Computed values

With GGA-PBEsol, we obtain for the (110) surface plane of Co1 Hf1 W1 [Fmmm, orthorhombic] (4.3-Å-thick slab) a workfunction of 4.09 eV.
Calculations on the (010) surface plane of Ge1 Ni1 Ti1 [Pnma, orthorhombic] (3.7-Å-thick slab) with GGA-PBEsol yield a surface energy of 2.11 J/m^2.
Calculations on Hf1 O3 Zn1 [R3c, rhombohedral] with SevenNet-l3i5 (machine-learned potential) yield a G$_H$ of 72.47 GPa, a VRH-averaged elastic modulus E of 186.6 GPa, an elastic stiffness constant C$_{11}$ of 267.4 GPa, an elastic stiffness constant C$_{12}$ of 111.5 GPa, an elastic stiffness constant C$_{13}$ of 92.69 GPa and an elastic stiffness constant C$_{33}$ of 205.0 GPa.
With r²SCAN+rVV10, we obtain for a sheet of In2Ga2Se3Te [Pm] (2 layers) (remark: doubtful) a conduction band minimum below the vacuum level of 4.15 eV.
With r²SCAN, we obtain for neutral antisite Y on the Sc sublattice in In1 N4 Sc1 Y2 [I-4m2, tetragonal] (32-atom simulation cell) a computed maximum bandgap in the neighbourhood of the Fermi energy of 1.242 eV and a computed E$_{LUMO}$ − E$_{HOMO}$ of 1.242 eV.
With PBE+D3(BJ), we obtain for a sheet of TaWS4 [Cm] (2 layers) a D(E) averaged from about 0.2 eV below to about 0.2 eV above E$_F$ of 0.411 states/eV per atom.
With GGA-PBE, we obtain for a Cr-on-Mo substitution in Al5 Mo1 [R-3c, rhombohedral] (1-in-8 replacement) a lattice constant a of 4.943 Å, a c of 26.24 Å, an average distance from the dopant site to its 12 nearest neighbors of 2.760 Å and a relative change in mean atomic volume of -0.559 %.
Calculations on a Ga-on-Mg substitution in Lu2 Mg1 S4 [I4$_1$/amd, tetragonal] (1-in-4 replacement) with GGA-PBEsol yield a lattice constant a of 7.665 Å, a c of 10.81 Å, an average distance from the dopant site to its 4 nearest neighbors of 2.411 Å and a relative change in mean atomic volume of -0.850 %.